{"formula": "InGaPSb", "sg": "P222_1", "xc": "DFT-r2SCAN", "calculated HOMO-LUMO gap [eV]": 0.135}
{"formula": "paraelectric SbSI", "sg": "Pnma", "case": "Sn substituting for Sb, 1 in 8", "xc": "r²SCAN+D3(BJ)", "substitutional energy [eV]": 0.25}
{"formula": "monoclinic HfO2", "sg": "P21/c", "case": "(010) surface, 10.4 Å film", "xc": "DFT-PBE", "mean distance to the closest neighbouring atom [Å]": 2.040, "geometric slab thickness excluding atomic radii [Å]": 9.396, "shortest interatomic distance [Å]": 1.925}
{"formula": "Sc5InN6", "sg": "C2/m", "xc": "PET-OMat-S (machine-learned potential)", "isotropic shear modulus μ (Hill approximation) [GPa]": 130.1, "E_Hill [GPa]": 316.8}
{"formula": "GaAlPSb(11-20)", "sg": "P3m1", "case": "6.1 Å slab", "xc": "PBE+D3(BJ)", "remark": "doubtful: it includes the strain energy of another functional's geometry", "specific surface energy [J/m2]": 0.69}
{"formula": "W2MoS3Se3", "sg": "Cm", "case": "sheet, 2 layers", "xc": "r²SCAN+rVV10", "remark": "doubtful", "ionization potential (IP) [eV]": 5.03}
{"formula": "TiS3", "sg": "P21/m", "xc": "revPBE", "remark": "doubtful: it includes the strain energy of another functional's geometry", "formation energy per atom [eV atom⁻¹]": -0.90}
{"formula": "L21 NbRu2Al", "case": "neutral Nb-site vacancy, 32-atom simulation cell", "xc": "DFT-r2SCAN", "D(E) averaged from about 0.4 eV below to about 0.4 eV above EF [states/eV per atom]": 0.411}
{"formula": "Pb2Bi2Te5", "sg": "P-3m1", "case": "substitutional In impurity at the Pb site, site fraction 1/8", "xc": "r²SCAN+rVV10", "substitutional energy [eV]": 0.22}
{"formula": "Ge2SiC(11-20)", "sg": "P3m1", "case": "5.4 Å slab", "xc": "PET-MAD-S 1.6 (machine-learned potential)", "specific surface energy [J/m2]": 1.03}
{"formula": "Ta3Se5S", "case": "atomically thin sheet", "xc": "SevenNet-l3i5 (machine-learned potential)", "remark": "doubtful: the cell and its end members may not have kept one structure", "ΔE_mix vs. isostructural 2D TaS2 and 2D TaSe2 [meV per atom]": -1.933}
{"formula": "Ag", "case": "(0001) film, about 14 Å thick, with Rh for the outermost Ag", "xc": "DFT (LDA)", "remark": "doubtful", "largest on-site spin moment [μ_B]": 0.561}
{"formula": "In5GaAs6", "sg": "Cm", "xc": "PET-OMat-S (machine-learned potential)", "θD from the mean sound velocity [K]": 243.4}
{"formula": "CaFCl(11-20)", "sg": "P6_3/mmc", "case": "7.9 Å slab", "xc": "PBE+D3(BJ)", "remark": "doubtful: it includes the strain energy of another functional's geometry", "specific surface energy [J/m2]": 0.71}
{"formula": "Sr2TiNbO6", "sg": "I4/m", "case": "substitutional K impurity at the Sr site, site fraction 1/6", "xc": "vdW-DF-cx", "D(E) averaged from about 0.4 eV below to about 0.4 eV above EF [states/eV per atom]": 0.183}
{"formula": "MgTiO3 (magnesium titanate)", "sg": "C2/m", "case": "neutral O-site vacancy (4-fold site), 30-site supercell, all Δμ = 0 relative to the elemental phases", "xc": "DFT-r2SCAN", "E_f [eV]": 6.01}
{"formula": "hexagonal zinc telluride(11-20)", "sg": "P6_3mc", "case": "4.3 Å slab", "xc": "DFT (LDA)", "remark": "doubtful: it includes the strain energy of another functional's geometry", "specific surface energy [J/m2]": 0.42, "lab value": "ZnTe (F-43m): surface energy = 0.56 J/m² ((110) face, fracture energy, fracture experiments)"}
{"formula": "MnP-type palladium monosilicide(0 1 0)", "case": "6.8 Å slab", "xc": "DFT-PBEsol", "mean distance to the closest neighbouring atom [Å]": 2.372, "geometric slab thickness excluding atomic radii [Å]": 4.852, "shortest interatomic distance [Å]": 2.348}
{"formula": "B6P (boron subphosphide)", "sg": "R-3m", "case": "neutral P-site vacancy, P-rich limit, 28-atom supercell", "xc": "DFT-PBEsol", "remark": "doubtful: it includes the strain energy of another functional's geometry", "E_f [eV]": 6.59}
{"formula": "Bi4SeTe5", "sg": "Pm", "case": "atomically thin sheet, 1L", "xc": "PBE+D3(BJ)", "remark": "doubtful", "electron affinity (EA) [eV]": 4.52}
{"formula": "TiSiO4", "sg": "Cmmm", "case": "(010) surface, 9.5 Å film", "xc": "LDA+U", "electron affinity (EA) [eV]": 6.76}
{"formula": "YAuPb", "sg": "F-43m", "case": "(110) surface, 9.5 Å film", "xc": "DFT-PBEsol", "remark": "doubtful", "electron work function [eV]": 3.77}
{"formula": "NbN", "case": "(11-20) film, about 9 Å thick, with Al for the outermost Nb", "xc": "DFT-PBE", "calculated energy gap [eV]": 0.00}
{"formula": "PdAs2 (palladium diarsenide)", "case": "slab cut parallel to the (001) plane, t ≈ 9 Å, outermost As atoms replaced with P", "xc": "DFT-PBEsol", "electron work function [eV]": 4.83}